[r2SCAN+rVV10 on r2SCAN geometries] restructured amorphous Si3N4 with fluorine and NH, one impact of a neutral 50 eV Ar atom, 0° incidence, aimed 0.1 Å from the midpoint of the widest opening between the uppermost atoms, line of flight 0.24 Å from a H atom lying 1.7 Å beneath the top and 0.37 Å from a N atom lying 2.5 Å beneath the top, T_slab = 0 K, at the force maximum on the projectile (remark: not checked against measurements; one trajectory, not a mean; a learned potential made the glass): potential energy with respect to the substrate at rest and the projectile at infinite separation = 12.36 eV
[PBEsol on r2SCAN geometries] CH3-functionalized amorphous SiO2 (4.1 Si-CH3 per nm²), one impact of a neutral 25 eV Ar atom, normal-incidence trajectory, lateral offset 1.54 Å from O (3.2 Å below top) and 1.40 Å from O (5.8 Å below top), T = 0 K, evaluated when the force on the projectile is greatest (remark: not checked against measurements; one trajectory, not a mean; a learned potential made the glass): potential energy with respect to the substrate at rest and the projectile at infinite separation = 13.79 eV
[r²SCAN] clean Mo(110) surface, one impact of a neutral 50 eV Ar atom, normal incidence, impact line 1.56 Å from one top Mo atom and 1.68 Å from another top Mo atom, slab at 0 K, at peak force on the projectile (remark: not checked against measurements; one trajectory, not a mean): potential energy with respect to the substrate at rest and the projectile at infinite separation = 29.25 eV
[RPBE on r2SCAN geometries] fluorinated (-111)-oriented surface of monoclinic-phase HfO2 with fluorine at 18.3 atoms per square nanometre, one impact of a neutral 50 eV Kr atom, 0° incidence, line of flight 1.14 Å from F located 1.0 Å above the top and 1.30 Å from Hf located 0.5 Å under the top, surface temperature 0 K, at the frame of greatest force on the projectile (remark: not checked against measurements; one trajectory, not a mean): potential energy with respect to the substrate at rest and the projectile at infinite separation = 21.92 eV